First-principles data

interstitial H in amorphous InGaZnO4 of low density (5.53 g/cm³), 168-atom sample no. 7 by DD-PBE0 + transition-state theory with r2SCAN prefactors (remark: a learned potential made the glass; the activation energy is too high, to judge by measurements) => activation energy for defect diffusion (charge +1, 100–400 °C) 1.19 eV, log D0 (base 10, D0 in cm²/s) from the Arrhenius relation D = D0 exp(-Ea/kT), q = +1, 100 to 400 °C -1.3
interstitial hydrogen in amorphous indium gallium zinc oxide (In:Ga:Zn = 2:2:1), model 7 (168 atoms/cell) by HSE06 (relaxed in HSE06) + transition-state theory with r2SCAN prefactors (remark: a learned potential made the glass; the activation energy is too high, to judge by measurements) => activation energy for defect diffusion (charge +1, 100–400 °C) 1.18 eV, log D0 (base 10, D0 in cm²/s) from the Arrhenius relation D = D0 exp(-Ea/kT), q = +1, 100 to 400 °C -1.4
an O vacancy in amorphous Ga-Zn oxide (Ga:Zn = 1:2), 156-atom sample no. 7 by DD-PBE0 + transition-state theory with r2SCAN prefactors (remark: a learned potential made the glass; not checked against measurements; the highest saddle's energy is only estimated; corrected for the glass's own relaxation) => activation energy for defect diffusion (charge +2, 100–400 °C) 1.55 eV, log D0 (base 10, D0 in cm²/s) from the Arrhenius relation D = D0 exp(-Ea/kT), q = +2, 100 to 400 °C -0.3
interstitial hydrogen in amorphous indium gallium zinc oxide (In:Ga:Zn = 1:1:4), model 1 (156 atoms/cell) by HSE06 + transition-state theory with r2SCAN prefactors (remark: a learned potential made the glass; the activation energy is too high, to judge by measurements) => activation energy for defect diffusion (charge +1, 100–400 °C) 1.09 eV, log D0 (base 10, D0 in cm²/s) from the Arrhenius relation D = D0 exp(-Ea/kT), q = +1, 100 to 400 °C -1.2
H_i in a-In-Zn-O (In:Zn = 1:5), model 5 (150 atoms/cell) by HSE06 + transition-state theory with r2SCAN prefactors (remark: a learned potential made the glass; the activation energy is too high, to judge by measurements) => activation energy for defect diffusion (charge +1, 100–400 °C) 1.24 eV, log D0 (base 10, D0 in cm²/s) from the Arrhenius relation D = D0 exp(-Ea/kT), q = +1, 100 to 400 °C -0.5
oxygen vacancy (V_O) in amorphous indium gallium zinc oxide with In:Ga:Zn = 2:1:3, mean of the samples by DD-PBE0 + transition-state theory with r2SCAN prefactors (remark: a learned potential made the glass; not checked against measurements) => activation energy for defect diffusion (charge +2, 100–400 °C) 1.40 eV
oxygen vacancy (V_O) in amorphous indium gallium zinc oxide with In:Ga:Zn = 1:2:1, model 1 (171 atoms/cell) by HSE06 (relaxed in HSE06) + transition-state theory with r2SCAN prefactors (remark: a learned potential made the glass; not checked against measurements) => activation energy for defect diffusion (charge +2, 100–400 °C) 1.59 eV, log D0 (base 10, D0 in cm²/s) from the Arrhenius relation D = D0 exp(-Ea/kT), q = +2, 100 to 400 °C -0.3
interstitial H in amorphous Ga-Zn oxide (Ga:Zn = 5:1), 174-atom sample no. 7 by HSE06 (relaxed in HSE06) + transition-state theory with r2SCAN prefactors (remark: a learned potential made the glass; the activation energy is too high, to judge by measurements) => activation energy for defect diffusion (charge +1, 100–400 °C) 1.15 eV, log D0 (base 10, D0 in cm²/s) from the Arrhenius relation D = D0 exp(-Ea/kT), q = +1, 100 to 400 °C -1.4
an O vacancy in amorphous Ga-Zn oxide (Ga:Zn = 1:1), 162-atom sample no. 5 by HISS + transition-state theory with r2SCAN prefactors (remark: a learned potential made the glass; not checked against measurements; the highest saddle's energy is only estimated; a lower path may be missing) => activation energy for defect diffusion (charge +2, 100–400 °C) 1.73 eV, log D0 (base 10, D0 in cm²/s) from the Arrhenius relation D = D0 exp(-Ea/kT), q = +2, 100 to 400 °C -0.3
interstitial H in amorphous In-Ga-Zn oxide (In:Ga:Zn = 5:1:3), 168-atom sample no. 1 by DD-PBE0 + transition-state theory with r2SCAN prefactors (remark: a learned potential made the glass; the activation energy is too high, to judge by measurements) => activation energy for defect diffusion (charge +1, 100–400 °C) 1.15 eV, log D0 (base 10, D0 in cm²/s) from the Arrhenius relation D = D0 exp(-Ea/kT), q = +1, 100 to 400 °C -1.5
interstitial H in amorphous In-W oxide (In:W = 14:1), 156-atom sample no. 1 by r2SCAN + transition-state theory (remark: a learned potential made the glass; the activation energy is too high, to judge by measurements) => activation energy for defect diffusion (charge +1, 100–400 °C) 1.32 eV, log D0 (base 10, D0 in cm²/s) from the Arrhenius relation D = D0 exp(-Ea/kT), q = +1, 100 to 400 °C -1.7
interstitial H in amorphous In-Zn oxide (In:Zn = 1:2), 156-atom sample no. 6 by HISS + transition-state theory with r2SCAN prefactors (remark: a learned potential made the glass; the activation energy is too high, to judge by measurements; the highest saddle's energy is only estimated) => activation energy for defect diffusion (charge +1, 100–400 °C) 1.31 eV, log D0 (base 10, D0 in cm²/s) from the Arrhenius relation D = D0 exp(-Ea/kT), q = +1, 100 to 400 °C -0.5
interstitial hydrogen in amorphous indium gallium zinc oxide (In:Ga:Zn = 3:1:1), mean of the samples by HSE06 (relaxed in HSE06) + transition-state theory with r2SCAN prefactors (remark: a learned potential made the glass; the activation energy is too high, to judge by measurements) => activation energy for defect diffusion (charge +1, 100–400 °C) 1.28 eV
interstitial H in amorphous In-Ga-Zn oxide (In:Ga:Zn = 3:2:1), 174-atom sample no. 6 by HSE06 (relaxed in HSE06) + transition-state theory with r2SCAN prefactors (remark: a learned potential made the glass; the activation energy is too high, to judge by measurements) => activation energy for defect diffusion (charge +1, 100–400 °C) 1.22 eV, log D0 (base 10, D0 in cm²/s) from the Arrhenius relation D = D0 exp(-Ea/kT), q = +1, 100 to 400 °C -1.5
H_i in a-In-Ga-O (In:Ga = 2:1), model 3 (180 atoms/cell) by HSE06 + transition-state theory with r2SCAN prefactors (remark: a learned potential made the glass; the activation energy is too high, to judge by measurements) => activation energy for defect diffusion (charge +1, 100–400 °C) 1.46 eV, log D0 (base 10, D0 in cm²/s) from the Arrhenius relation D = D0 exp(-Ea/kT), q = +1, 100 to 400 °C -0.9
O-vacancy defect in an a-In-Ga-O film composition of In:Ga = 1:1 (atomic), model 1 (180 atoms/cell) by HISS + transition-state theory with r2SCAN prefactors (remark: a learned potential made the glass; not checked against measurements; the highest saddle's energy is only estimated) => activation energy for defect diffusion (charge +2, 100–400 °C) 1.79 eV, log D0 (base 10, D0 in cm²/s) from the Arrhenius relation D = D0 exp(-Ea/kT), q = +2, 100 to 400 °C -1.6
missing oxygen atom in the amorphous Ga2O3 network, mean of the samples by DD-PBE0 + transition-state theory with r2SCAN prefactors (remark: a learned potential made the glass; not checked against measurements) => activation energy for defect diffusion (charge +2, 100–400 °C) 1.78 eV
O-vacancy defect in an a-In-Zn-O film composition of In:Zn = 1:1 (atomic), model 2 (162 atoms/cell) by HSE06 + transition-state theory with r2SCAN prefactors (remark: a learned potential made the glass; not checked against measurements) => activation energy for defect diffusion (charge +2, 100–400 °C) 1.31 eV, log D0 (base 10, D0 in cm²/s) from the Arrhenius relation D = D0 exp(-Ea/kT), q = +2, 100 to 400 °C -2.6
interstitial hydrogen in amorphous indium gallium zinc oxide (In:Ga:Zn = 2:3:1), model 2 (174 atoms/cell) by HSE06 + transition-state theory with r2SCAN prefactors (remark: a learned potential made the glass; the activation energy is too high, to judge by measurements) => activation energy for defect diffusion (charge +1, 100–400 °C) 1.48 eV, log D0 (base 10, D0 in cm²/s) from the Arrhenius relation D = D0 exp(-Ea/kT), q = +1, 100 to 400 °C -1.5
interstitial hydrogen in amorphous indium gallium zinc oxide (In:Ga:Zn = 1:3:6), model 1 (154 atoms/cell) by r2SCAN + transition-state theory (remark: a learned potential made the glass; the activation energy is too high, to judge by measurements) => activation energy for defect diffusion (charge +1, 100–400 °C) 1.18 eV, log D0 (base 10, D0 in cm²/s) from the Arrhenius relation D = D0 exp(-Ea/kT), q = +1, 100 to 400 °C -1.2
oxygen vacancy (V_O) in amorphous indium gallium zinc oxide with In:Ga:Zn = 2:1:1, model 5 (171 atoms/cell) by HSE06 (relaxed in HSE06) + transition-state theory with r2SCAN prefactors (remark: a learned potential made the glass; not checked against measurements) => activation energy for defect diffusion (charge +2, 100–400 °C) 1.45 eV, log D0 (base 10, D0 in cm²/s) from the Arrhenius relation D = D0 exp(-Ea/kT), q = +2, 100 to 400 °C -1.8
an O vacancy in amorphous In-Ga-Zn oxide (In:Ga:Zn = 5:1:6), 162-atom sample no. 1 by DD-PBE0 + transition-state theory with r2SCAN prefactors (remark: a learned potential made the glass; not checked against measurements; the highest saddle's energy is only estimated) => activation energy for defect diffusion (charge +2, 100–400 °C) 1.18 eV, log D0 (base 10, D0 in cm²/s) from the Arrhenius relation D = D0 exp(-Ea/kT), q = +2, 100 to 400 °C -1.4
interstitial H in amorphous In-Ga-Zn oxide (In:Ga:Zn = 10:1:1), 177-atom sample no. 1 by r2SCAN + transition-state theory (remark: a learned potential made the glass; the activation energy is too high, to judge by measurements) => activation energy for defect diffusion (charge +1, 100–400 °C) 1.61 eV, log D0 (base 10, D0 in cm²/s) from the Arrhenius relation D = D0 exp(-Ea/kT), q = +1, 100 to 400 °C -0.6
O-vacancy defect in an a-In-Ga-O film composition of In:Ga = 3:1 (atomic), model 1 (180 atoms/cell) by DD-PBE0 + transition-state theory with r2SCAN prefactors (remark: a learned potential made the glass; not checked against measurements) => activation energy for defect diffusion (charge +2, 100–400 °C) 1.33 eV, log D0 (base 10, D0 in cm²/s) from the Arrhenius relation D = D0 exp(-Ea/kT), q = +2, 100 to 400 °C -2.1